First-principles data

| Formula | Case | Functional | Remark | Result |
|---|---|---|---|---|
| reaction Al(CH3CH(CH2)CH3)(N(CH3)2)* → Al(CH3CH(CH2)CH3)* + N(CH3)2* on Al-terminated Al3Ti(110) | - | r2SCAN+rVV10//rev-vdW-DF2 | the same calculation in rev-vdW-DF2 missed its lab check | activation energy from the adsorbed reactant 0.90 eV |
| dissociation of adsorbed SiCl3I into adsorbed SiCl2I and Cl on the Co/Si-terminated CoSi(100) surface | - | RPBE//rev-vdW-DF2 | DFT didn't follow the whole path; the reactant is unbound in this method, so this means little | activation energy from the adsorbed reactant 0.25 eV |
| the reaction CH2CCHCCH2* → CH2CCHCCH* + H* on Al-terminated RuAl(100) | - | RPBE//rev-vdW-DF2 | - | activation energy from the adsorbed reactant 1.40 eV |
| *BN(C(CH3)(NCH3))(CH3) dissociation to *Me-amd + *B on Ru(0001) | Me-amd: N,N'-dimethylacetamidinate | optB88-vdW//rev-vdW-DF2 | the same calculation in rev-vdW-DF2 missed its lab check | activation energy from the adsorbed reactant 1.13 eV |
| reaction Ir(acac)(CO)2* → Ir(acac)(CO)* + CO* on Si-terminated IrSi(011) (axes b < a < c) precovered with 6.4 Cl per nm² | 1.57 nm² cell, acac: acetylacetonate | r2SCAN+rVV10//rev-vdW-DF2 | the same calculation in rev-vdW-DF2 missed its lab check on clean surfaces' barriers; the surface itself rearranges; the layer rearranges into a higher form than its reference, and a lower one may exist | activation energy from the adsorbed reactant 0.37 eV; transition-state level on the energy profile, with the gas-phase reactant as zero -1.28 eV; TS energy shift, covered minus clean surface, gas-referenced 1.44 eV |
| the reaction SiH(CH3)2* → Si(CH3)2* + H* on Ni(111) | - | RPBE//rev-vdW-DF2 | - | activation energy from the adsorbed reactant 0.02 eV |
| reaction Ta(HCl)N* → TaN* + HCl* on N-terminated ε-TaN(10-11) | - | optB88-vdW//rev-vdW-DF2 | the same calculation in rev-vdW-DF2 missed its lab check; freeing the products takes more than this barrier; only an estimate, as no saddle converged; a reactant or product has no intact minimum | activation energy from the adsorbed reactant 0.08 eV |
| decomposition of *Mo(C6H6)2 to *Mo(C6H6) and *C6H6 on NH-modified Mo(110) (NH coverage 4.6 nm⁻²) | surface cell area 1.75 nm² | optB88-vdW//rev-vdW-DF2 | the same calculation in rev-vdW-DF2 missed its lab check on clean surfaces' barriers; the saddle is mainly another motion than the bond's breaking | activation energy from the adsorbed reactant 1.07 eV |
| SiH2Cl2(ads) → SiHCl2(ads) + H(ads) on TiSi2(111) (C54 phase, Si termination, Cl precoverage 10.3 nm⁻²) | surface cell area 1.36 nm² | rev-vdW-DF2 | this method missed its lab check on clean surfaces' barriers; the surface itself rearranges; the layer rearranges into a lower form than its reference; an adsorbed state may be short-lived; the layer has a lower arrangement that the search missed; counts from the reactant's rearranged layer; the top may be too high, as its layer is in a higher form than the reactant's; may include a further rebuilding of the surface | activation energy from the adsorbed reactant 1.51 eV |
| decomposition of *N2 to 2 *N over tetragonal WSi2(112) with silicon termination | - | rev-vdW-DF2 | this method missed its lab check; the surface itself rearranges | activation energy from the adsorbed reactant 1.03 eV; transition-state level on the energy profile, with the gas-phase reactant as zero 0.90 eV |
| dissociation of adsorbed CH2CH into adsorbed CH2C and H on the Al/Sc-terminated Al3Sc(111) surface | - | rev-vdW-DF2 | this method missed its lab check | activation energy from the adsorbed reactant 1.03 eV |
| the reaction cyclo[C(CHCH2)CHCHCHCH]* → cyclo[C(CHCH)CHCHCHCH]* + H* on Rh(211) | - | rev-vdW-DF2 | this method missed its lab check | activation energy from the adsorbed reactant 0.75 eV |
| N2O* → N2* + O* on Cu(111) | - | r2SCAN+rVV10//rev-vdW-DF2 | the same calculation in rev-vdW-DF2 missed its lab check; the saddle is mainly another motion than the bond's breaking | activation energy from the adsorbed reactant 0.14 eV; transition-state level on the energy profile, with the gas-phase reactant as zero -0.09 eV |
| reaction cyclo[CH2CH2CH2CHCH]* → cyclo[CH2CH2CHCHCH]* + H* on Si-terminated TiSi(210) (axes b < c < a) | - | RPBE//rev-vdW-DF2 | - | activation energy from the adsorbed reactant 1.08 eV; transition-state level on the energy profile, with the gas-phase reactant as zero 1.14 eV |
| CH3CHCHC* dissociation to CH3CCHC* + H* over Si-terminated HfSi(210) (lattice constants b < c < a) | - | optB88-vdW//rev-vdW-DF2 | the same calculation in rev-vdW-DF2 missed its lab check | activation energy from the adsorbed reactant 1.16 eV |
| dissociation of adsorbed SiFI3 into SiI3* and F* on Si-terminated TaSi2(10-12) | - | RPBE//rev-vdW-DF2 | the path may rise further; only an estimate, as no saddle converged; further bonds break past the saddle; the reactant is unbound in this method, so this means little | activation energy from the adsorbed reactant 0.45 eV |